Simulation summary

Formula & Space group & System & Functional & Result \\
\hline
barium trisulfide (BaS3) & P-42_1m & - & r2SCAN and r2SCAN+rVV10 & no 2.417; n (E ∥ c) 2.267 \\
KZn(BH4)3 & R3 & - & DFT (r2SCAN) & maximum phonon frequency 2566 cm^-1; highest Γ-point LO phonon wavenumber 2563 cm^-1; average phonon frequency 1023 cm^-1; θD (from mean phonon frequency) 1963 K; largest gap in the vibrational density of states (VDOS) 727 cm^-1; ZPE 190.3 meV per atom \\
Fe11O12 & P-1 & - & r2SCAN+U & rms displacement of Fe along the a axis at 298 K 0.073 Å; Fe rms displacement from equilibrium along b, ⟨u_b²⟩^(1/2), at 298 K 0.072 Å; root-mean-square displacement of iron along the c axis at 298 K 0.073 Å; rms displacement of O along the a axis at 298 K 0.077 Å; O rms displacement from equilibrium along b, ⟨u_b²⟩^(1/2), at 298 K 0.075 Å; root-mean-square displacement of oxygen along the c axis at 298 K 0.077 Å \\
copper germanium selenide (Cu2GeSe3) & Cc & evaluated at temperature T = 300 K & DFT (r2SCAN) & 50% thermal conductivity accumulation frequency at 100 nm grain size 41 cm^-1; 90% thermal conductivity accumulation frequency at 100 nm grain size 97 cm^-1 \\
Ba3GdInS6 & R-3c & evaluated at temperature T = 300 K & r2SCAN+rVV10 & 50% quantile of the κL-weighted phonon frequency distribution 34 cm^-1; 90% quantile of the κL-weighted phonon frequency distribution 116 cm^-1 \\
InGaO2 & R-3m & - & HSE06 + SOC & undoped conductivity σ along lattice vector a divided by scattering time τ at 300 K 4.7 ×10¹⁸ per Ω m s; undoped conductivity σ along lattice vector a divided by scattering time τ at 600 K 14 ×10¹⁸ per Ω m s; undoped conductivity σ along lattice vector a divided by scattering time τ at 900 K 25 ×10¹⁸ per Ω m s; conductivity-to-relaxation-time ratio (undoped, c direction, 300 K) 0.25 ×10¹⁸ per Ω m s; conductivity-to-relaxation-time ratio (undoped, c direction, 600 K) 0.83 ×10¹⁸ per Ω m s; conductivity-to-relaxation-time ratio (undoped, c direction, 900 K) 1.5 ×10¹⁸ per Ω m s \\
Cd2SnSiP4 & I-4 & - & DFT (r2SCAN) & electronic dielectric constant 10.1; ionic permittivity 2.78; refractive index 3.18; optical birefringence 0.005; R (below Eg) 0.272; electronic contribution to the polarizability 33.5 Å³ per formula unit \\
BaMg4Ge3 & P4/mmm & hole carriers & HSE06 + SOC & thermopower S with 1e+18 carriers/cm³ at 900 K 31 μV K⁻¹; thermopower S with 1e+19 carriers/cm³ at 900 K 35 μV K⁻¹; thermopower S with 1e+20 carriers/cm³ at 900 K 63 μV K⁻¹; thermopower S with 1e+21 carriers/cm³ at 900 K 105 μV K⁻¹ \\
SrYAgSe3 & P2_1/m & - & r2SCAN+rVV10 & phonon free energy Fph(50 K) 22 meV per atom; phonon free energy Fph(100 K) 16 meV per atom; phonon free energy Fph(200 K) -9 meV per atom; phonon free energy Fph(298 K) -45 meV per atom; phonon free energy Fph(600 K) -201 meV per atom; phonon free energy Fph(1000 K) -468 meV per atom \\
Zn2Sn2AsP3 & C2 & n-type carriers & r2SCAN + SOC & maximum power factor divided by relaxation time at 300 K 14 ×10¹⁰ W/(m K² s); maximum power factor divided by relaxation time at 600 K 53 ×10¹⁰ W/(m K² s); maximum power factor divided by relaxation time at 900 K 99 ×10¹⁰ W/(m K² s) \\
SrZnTeO5 & C2/c & hole carriers & r2SCAN + SOC & thermopower S with 1e+18 carriers/cm³ at 600 K 807 μV K⁻¹; thermopower S with 1e+19 carriers/cm³ at 600 K 609 μV K⁻¹; thermopower S with 1e+20 carriers/cm³ at 600 K 410 μV K⁻¹; thermopower S with 1e+21 carriers/cm³ at 600 K 214 μV K⁻¹ \\
cryolite-type sodium hexafluorochromate(III) & - & - & r2SCAN+U & formation energy -3.08 eV per atom \\